Computed values

1. hexagonal Sn$_3$La$_5$Cl in #193: r²SCAN bulk modulus 56 GPa
2. orthorhombic WNb$_3$Ta$_2$ in #65: r²SCAN bulk modulus 203 GPa
3. cubic InZrPd$_2$ in #225: r²SCAN bulk modulus 152 GPa
4. orthorhombic Ir$_2$RuMg$_8$ in #71: r²SCAN bulk modulus 86 GPa
5. MgRhPt in Imma: r²SCAN bulk modulus 172 GPa
6. monoclinic SnCa$_2$Ge in #11: r²SCAN bulk modulus 46 GPa
7. monoclinic In$_2$AgSr$_8$ in #12: r²SCAN bulk modulus 19 GPa
8. rhombohedral RhScCa$_3$O$_6$ in #167: r²SCAN bulk modulus 133 GPa
9. AgRhGeS4 in Imma: r²SCAN bulk modulus 96 GPa
10. trigonal Zn$_6$IrCa$_2$ in #164: r²SCAN bulk modulus 76 GPa
11. Rh3CuIn4 in I4/mmm: r²SCAN bulk modulus 148 GPa
12. trigonal V$_8$Nb$_3$Hf in #156: r²SCAN bulk modulus 184 GPa
13. orthorhombic AlPtRh in #62: r²SCAN bulk modulus 226 GPa
14. tetragonal Al$_2$ZrSc$_9$ in #123: r²SCAN bulk modulus 64 GPa
15. orthorhombic Bi$_3$Pd$_2$Sr$_3$ in #63: r2SCAN+rVV10 bulk modulus 53 GPa
16. rhombohedral rhodium sulfate in #148: r²SCAN bulk modulus 74 GPa